Computed values

alpha-aluminium oxide in R-3c, No. 167, As at the O position, charge -1, atom: As with 4 Al at 2.13 to 2.21 Å, part of the defect | r2SCAN | As Bader charge q (ground state) -2.06 e
second transition state in the aqueous oxidation of the Ge-Si bond of GeHF2-SiH3 (a cluster model of SiGe) by HO2⁻, 3 further explicit waters, etchant at 1 mol/L, multistep oxidation; at this point: Si-O forms, Ge-Si breaks and Ge-O breaks | B3LYP-D4/C-PCM | internuclear distance of the scissile Ge–Si bond to the leaving group 2.439 angstrom | imaginary frequency magnitude 107 cm^-1
Rh2Si (011) surface in Pnma, No. 62, outer planes as cut: Si2/Rh2/Rh2/Rh2 at depths of 0.0/0.1/1.1/1.4 Å, axes: 5.5 × 3.9 × 7.4 Å | r2SCAN+rVV10//rev-vdW-DF2 (remark: not checked against measurements) | γ_surf 2.74 J m⁻²
reaction Mo(OH)* + H* → Mo* + H2O* on Si-terminated hexagonal MoSi2(10-11) | rev-vdW-DF2 (remark: this method missed its lab check; the saddle is only one stage's, and another may be higher; DFT didn't follow the whole path) | E_TS − E_IS, with the reactants adsorbed separately as the initial state 1.86 eV
bare Si(001)-2×1, band of the umbrella of CH3 bonded to Si (one mode per cell) at the reacting site after the step SiH3CH3(g) → SiH2CH3* + H* (at the two atoms of one dimer (bare Si and bare Ge)), in-plane cell area of 2.4 nm² | r2SCAN+rVV10 (remark: the product may have lower forms) | wave number (harmonic) 1264 cm^-1 | vibrational wavenumber in the harmonic approximation with hydrogen exchanged for deuterium 993 cm^-1
S/Cu(111) (single adatom) | r2SCAN+rVV10 | shortest interatomic distance to Cu at the top of the lowest hopping barrier 2.16 angstrom | height h at the TS of the most favorable hop, above the top atom of the clean surface 1.62 angstrom | net Bader charge at the saddle point of the lowest-energy hopping path -0.65 e | abs(m_s) of the adatom from Hirshfeld partitioning, saddle point of the lowest-barrier hop 0.00 μ_B
am-InGaZnO4, O atom (bonded to 2 In and 1 Ga; 2.78 Å from the defect) at an O vacancy holding two H (charge 0; as two H on metals; the missing O was bonded to 3 In and 1 Zn; nearest metals In at 2.1 Å, In at 2.3 Å, Zn at 2.3 Å, In at 2.4 Å and Zn at 2.9 Å) | r2SCAN (remark: such values missed their lab check; a learned potential made the glass; includes a lasting rearrangement of the glass) | C_Q(¹⁷O) 3.31 MHz | EFG asymmetry parameter η 0.12
the gas-phase dissociative electron attachment e⁻ + GaMe(NiPr2) → GaMe + NiPr2⁻ | PBE0-D3(BJ)//ωB97X-D3(BJ) (remark: not checked against measurements) | thermochemical threshold E_th(0 K) 0.84 eV
wurtzite GaN co-doped with Mg (16.7% of cation sites) and Ti (16.7% of cation sites), fully relaxed, single Ga32Mg8Ti8N48 SQS | LDA (remark: the same calculation in r2SCAN+rVV10 missed its lab check) | high-frequency relative permittivity ε_∞ perpendicular to c 6.22 | ε_∞ parallel to c 6.50
gaseous Mo(CO)4(NH3), name: amminetetracarbonylmolybdenum | B2GP-PLYP-D3(BJ)//ωB97X-D3(BJ) (remark: not checked against measurements) | IE_v 7.79 eV | adiabatic IP 7.59 eV | vertical first electron affinity 0.94 eV | EA (adiabatic) 1.11 eV | vertical electron detachment energy of the anion 1.35 eV
S–Cu pair (neutral atoms, isolated), lowest-energy state found, with respect to the isolated atoms | scalar-relativistic ωB97M-V (remark: not checked against measurements) | interaction energy at a separation of 0.2 Å 8810.1 eV | interaction energy at a separation of 0.25 Å 5505.8 eV | interaction energy at a separation of 0.3 Å 3586.9 eV | interaction energy at a separation of 0.35 Å 2404.0 eV | interaction energy at a separation of 0.4 Å 1668.7 eV | interaction energy at a separation of 0.45 Å 1201.2 eV
the gas-phase reaction CH3CCN(CH3)CH3 → CH3CCNCH3 + CH3 | a collision-limit estimate on ωB97M(2)//PBE0-D3(BJ) with Lindemann falloff (remark: not checked against measurements) | common logarithm of an upper bound to k in s⁻¹ at 300 °C, N2 bath gas at 100 Pa -6.7
the reaction SiHCH3* → CH3* + SiH* on Ru/Si-terminated CsCl-type RuSi(110) | RPBE//rev-vdW-DF2 | E_TS − E_IS, with the adsorbed reactant as initial state 1.13 eV
bare C54-TiSi2(001), surface Si atom (bonded to 3 Si and 4 Ti, and to C of the adsorbate; 0.1 Å above the adsorbate-free surface's top heavy atom) beside intact adsorbed acetone, coverage 0.64 per nm² | r2SCAN on r2SCAN+rVV10 geometries (remark: the thin slab distorts; the surface is metastable, as it has a lower form) | ground-state QTAIM charge of Si 0.12 e | Bader charge on core-ionised Si, counting the hole's positive charge -0.62 e
bare CoSi2(111), ending in a Si-Co-Si trilayer, surface Co atom (bonded to 7 Si, and to Si of the adsorbate; 0.5 Å below the adsorbate-free surface's top heavy atom) beside intact adsorbed SiF2, coverage 0.91 per nm² | PBEsol ΔSCF on r2SCAN+rVV10 geometries (remark: its lab check passed, but had no case like this) | Co 2p3/2 relative binding energy (substrate line set to zero) 0.02 eV
clean W(110) surface, bis(tert-butylimido)bis(dimethylamido)molybdenum adsorbed on a full inhibitor layer of trimethoxy(propyl)silane (bound by Si(nPr)(OMe)3 → SiC5H13O2* + CH2O* + ½ H2; 2.0 per nm²), A = 1.48 nm² per cell | optB88-vdW//r2SCAN+rVV10 (remark: not checked against measurements) | adsorption energy of the intact molecule, negative when bound -1.17 eV
clean Si(001)-(2×1) surface, reaction NH3(g) → NH2* + H* (dissociative adsorption) at neighbouring atoms of two dimers in one row (bare Ge and bare Ge), A = 2.36 nm² per surface cell | RPBE//r2SCAN+rVV10 (remark: not checked against measurements; a state with two lone dangling bonds may have a lower, spin-polarized form) | product energy referenced to the separated reactants -0.15 eV
V in place of S in free-standing 2H-WS2 (monolayer) | HSE06 (remark: such sites, shapes and spins missed their lab check) | shortest V–W interatomic distance at charge -1 2.65 angstrom | Bader partial charge on the V atom, cell charge -1 0.89 e
OSiO* → SiO* + O* on Al/Rh-terminated RhAl(110) | harmonic transition-state theory on rev-vdW-DF2 (remark: this method missed its lab check on barriers) | log10 of the forward rate coefficient in s⁻¹ at 200 °C 3.3 | log10 of the forward rate coefficient in s⁻¹ at 300 °C 5.0 | log10 of the forward rate coefficient in s⁻¹ at 400 °C 6.1 | 300 °C reverse rate constant per site at unit coverages, log10(k/s⁻¹) 8.6
tetragonal (P42/nmc) ZrO2 with Ce on 6.25% of the cation sites, with the dopants filling adjacent cation planes in turn, normal to the polar phase's b axis, stress-free, Zr30Ce2O64 cell | LDA | shortest edge length of the pseudo-cubic unit cell 5.053 angstrom | pseudocubic lattice parameter b_pc, with a_pc ≤ b_pc ≤ c_pc 5.054 angstrom | length of the longest pseudocubic cell edge 5.125 angstrom
excess La atom dissolved in P-doped SiO2 glass with P:Si of 1:8, q = +1, average of the lowest-energy sites of the cells | r2SCAN (remark: the glass is a bond-switching model) | Bader effective charge of La, positive for electron loss 2.24 e | total magnetisation 0 μ_B
the reaction COOH* → CO* + OH* on Mo(110) | RPBE//rev-vdW-DF2 (remark: not checked against measurements) | ΔE_rxn (species adsorbed separately) -1.15 eV
H2PO4⁻-mediated Zr–O bond scission in the ZrO2 model cluster Zr(OH)3-OZr(OH)3 in water, 3 additional explicit water molecules, 1 M etchant, alternative to the lowest pathway found, incoming group binds to the metal first | PBE0-D3(BJ)/SMD//B3LYP-D4 (remark: this method missed its lab check; the metal has fewer neighbors than in many solids, so may react far more easily than its film; the metal may hold too few waters; ωB97M-V's barriers on metals are below measured ones; forms with a further bridge, which can be much lower, were left out) | largest free energy barrier at 25 °C measured from the reactants or any preceding minimum 49.0 kJ/mol
amorphous Ga-Zn oxide (Ga:Zn = 1:1), O atom (bonded to 2 Ga and 1 Zn; 2.84 Å from the defect) at an O vacancy (charge +2; the missing O was bonded to 2 Ga and 1 Zn; nearest metals Zn at 2.7 Å, Ga at 2.7 Å, Ga at 3.1 Å, Zn at 3.7 Å and Ga at 3.8 Å) | HSE06 on r2SCAN geometries (remark: such values missed their lab check; a learned potential made the glass) | C_Q(¹⁷O) 5.21 MHz